Calculated properties

Within OFR2, ZrTi$_5$Ge$_3$ (space group Amm2, #38) is found to have a density of states within about 0.4 eV of the Fermi energy of 0.724 states/eV per atom.
Within HSE, GaAl$_4$NAs$_4$ (space group Cm, #8) is found to have a computed largest energy gap near the Fermi level of 1.257 eV and a computed highest occupied to lowest unoccupied eigenvalue gap of 1.257 eV.
Within rev-vdW-DF2, SnGeO$_3$ (space group R$\bar{3}$, #148) is found to have a formation energy from the elements of -1.54 eV atom⁻¹.
Within GGA-PBEsol, Mg$_2$CdS$_3$(010) surface (space group Fdd2, #43) (12.1 Å thick layer) is found to have an IP of 6.43 eV.
Within r²SCAN, In$_3$Ga$_2$AsSb$_4$(010) surface (space group Cm, #8) (6.7 Å thick layer) is found to have a specific surface energy of 0.52 J m⁻².
Within r²SCAN, the (10-11) surface of Ta2Nb5 (space group R-3m) (7.9 Å film) is found to have a specific surface energy of 2.62 J m⁻².
Within r²SCAN, Ag substituting for Ca (Ag$_\text{Ca}$) in calcium monoaluminate (CaAl$_2$O$_4$) (space group P2$_1$/m, #11) (1 out of 4) is found to have a total magnetization of the cell of 1 μ_B and a highest spin magnetic moment among all atomic sites of 0.438 μ_B.
Ta substituting for Ti (Ta$_\text{Ti}$) in Ca$_2$TiIr$_3$ (space group P6$_3$/mmc, #194) (1 out of 6) was studied in GGA-PBEsol, where its cell length a equals 5.561 angstrom, its unit-cell parameter c equals 7.977 angstrom, its ⟨d⟩ from the doped site to its 6 NNs equals 2.605 angstrom and its change in average atomic volume equals 0.520 %.
RuPd$_3$SiGe$_3$ (space group Pm, #6) was studied in PET-MAD-S 1.6 (machine-learned potential), where its compression modulus equals 125 GPa.
Within DD-RSH-CAM, Se substituting for Cl (Se$_\text{Cl}$) in K$_2$SCl$_6$ (space group Fm$\bar{3}$m, #225) (1 out of 24) is found to have a total magnetization of the cell of 1 μ_B and a highest spin magnetic moment among all atomic sites of 0.564 μ_B.
Within HISS+SOC, a 2D sheet of ZrGeSeTe$_3$ (space group Cmc2$_1$, #36) (2 monolayers) is found to have an IP of 5.17 eV.
Within GGA-PBEsol, Co substituting for Pd (Co$_\text{Pd}$) in Pd$_2$AgZn (space group Fm$\bar{3}$m, #225) (1 out of 16) (remark: doubtful) is found to have a total magnetization of the cell of 0.911 μ_B.